DFT results

With PET-OMAD-S (machine-learned potential), we obtain for orthorhombic YNbSi4 (Amm2) a lowest optical phonon at the zone centre (negative if imaginary) of 150.1 cm⁻¹.
Calculations on rhombohedral ordered In0.2Ga0.4Al0.4As (R3m) with PET-OMat-S (machine-learned potential) yield a lowest optical phonon at the zone centre (negative if imaginary) of 37.49 cm⁻¹.
Calculations on monoclinic Nb4V2C3N3 (C2/m) with PET-OMat-S (machine-learned potential) yield a lowest optical phonon at the zone centre (negative if imaginary) of 86.68 cm⁻¹.
Calculations on CoCu4 (C2/m) with MEAM (force field) yield a lowest optical phonon at the zone centre (negative if imaginary) of 132.7 cm⁻¹.